Computed values

At the DFT (LDA) level, ordered Sn$_{0.5}$Si$_{0.5}$O$_2$ (C2) shows an energy of formation of -2.19 eV per atom.

According to DFT-PBE, MgHg$_2$Te$_3$ (Imm2) has a density of 6.200 g/cm³, a mean distance to the nearest neighbour of 2.841 Å, a lattice constant a of 4.696 Å, a lattice constant b of 14.01 Å, a lattice constant c of 6.580 Å and a mean distance from the Mg site to its 4 nearest neighbours of 2.824 Å.

At the DFT-PBEsol level, AlTlMg$_2$I$_8$ (Cmmm) shows a mean electron mass of 0.45 electron masses.

According to DFT-HSE06, an ultrathin sheet of MoSe$_2$ (molybdenum(IV) selenide) (+1% in-plane uniaxial strain perpendicular to the shortest lattice vector) has an ionization potential of 5.72 eV.

According to DFT (LDA), ZnGeS2 (P4mm, tetragonal) has a volume of 19.4 Å³ per atom.

At the DFT-PBE level, NiHfSi$_2$ (Pmn2$_1$) shows a lattice constant a of 3.872 Å, a lattice constant b of 5.703 Å, a lattice constant c of 5.179 Å, a density of 8.519 g/cm³ and a mean distance to the nearest neighbour of 2.465 Å.

According to DFT-PBEsol, NaCrO$_2$ (sodium chromium oxide) (C2/m) (biaxially strained by -1.5% in the (001) plane) has a net moment of 0.00 μB per atom.

At the PBE+D3(BJ) level, Zn$_2$SO$_4$ (P2/c) (biaxially strained by -0.75% in the (001) plane) shows a longest distance from O to its first shell of neighbours of 1.508 Å and a strain normal to the (001) plane of 0.790 %.

At the DFT-PBE level, ReV$_3$Zr$_9$Si (P6$_3$/mmc) shows a lattice constant a of 8.653 Å and a lattice constant c of 8.643 Å.

According to PBE+D3(BJ), Ta2WMoSe8 (P3m1) (-1.5% biaxial strain in the (0001) plane) has a strain normal to the (0001) plane of 0.481 %.

At the DFT (LDA) level, ordered PbZr$_{0.5}$Hf$_{0.5}$O$_3$ (P4mm) (remark: doubtful: it includes the strain energy of another functional's geometry) shows an energy relative to the Pmm2 structure of 0.11 meV/atom.

According to DFT-PBE, Nb$_2$CN (Imm2) (biaxially strained by -1.5% in the (010) plane) has a lattice constant a of 2.961 Å, a lattice constant b of 5.761 Å, a lattice constant c of 5.132 Å, a density of 8.035 g/cm³, a mean distance to the nearest neighbour of 2.220 Å and a shortest distance from C to its first shell of neighbours of 2.226 Å.

According to DFT-PBEsol, ordered Ga$_{0.75}$Al$_{0.25}$As (P-4m2) has a bulk modulus of 70 GPa.

At the B3LYP level, B1 lead monosulfide shows a computed smallest direct gap of 1.529 eV. Experiment gives PbS (Fm-3m) a smallest direct gap of 0.41 eV (rocksalt, 300 K).

At the DFT-PBEsol level, Al$_2$PBi (R3m) (lattice fixed to that of Al$_2$PSb) shows an elastic constant C33 of 130.7 GPa and an elastic constant C44 of 24.76 GPa.

At the PBEsol+U level, ZnBa$_3$P$_2$O (P4/mmm) shows a computed band gap of 0.41 eV.

At the MS2 level, an ultrathin sheet of ZrSSe shows a hole mass (harmonic mean over directions) of 0.237 m_e.

According to DFT-PBEsol, B4 magnesium monoxide (under 6 GPa pressure) has a hole mass (harmonic mean over directions) of 0.847 m_e.

According to SevenNet-l3i5 (machine-learned potential), HfSiC$_2$ (P6$_3$mc) has a bulk modulus of 164 GPa.

According to DFT-PBE, Sn$_3$Sb$_4$ (I-43d) (under 3 GPa pressure) has a density of states within about 0.4 eV of the Fermi level of 0.582 states/eV per atom.

At the DFT-r2SCAN level, bromargyrite (silver monobromide) (under 2 GPa pressure) shows a lattice constant a of 5.708 Å, a density of 6.708 g/cm³, a mean distance to the nearest neighbour of 2.854 Å, a shortest distance from Ag to its first shell of neighbours of 2.854 Å, a longest distance from Ag to its first shell of neighbours of 2.854 Å and a change in volume of -3.881 %. In the lab, AgBr (Fm-3m) at ambient pressure shows a density of 6.47 g/cm³ (single crystal, 293 K). In the lab, AgBr (sodium chloride structure, Fm-3m) at ambient pressure shows a = 5.77 Å (298 K).

According to MACE-MPA-0+D3(BJ) (machine-learned potential), AlGa$_2$LuO$_6$ (R3) has an energy of formation of -2.80 eV per atom.

At the PET-OMAD-S+D3(BJ) (machine-learned potential) level, AsSbSe$_3$ (R3m) (remark: without LO-TO splitting) shows a top optical phonon of 227 cm⁻¹.

At the HSE06@PBE level, SnGe3O8 (Cmmm) (-2.4% uniaxial strain along [010]) shows a computed band gap of 3.11 eV.